First-principles data

MgZnO2 (space group R-3m)
functional: rigid-ion Morse (force field)
structural energy difference relative to the C2/m form: -0.14 meV/atom

titanium(IV) oxide (space group Pnma, no. 62)
functional: PBEsol+U
remark: doubtful: it includes the strain energy of another functional's geometry
structural energy difference relative to the C2/m form: 69.37 meV/atom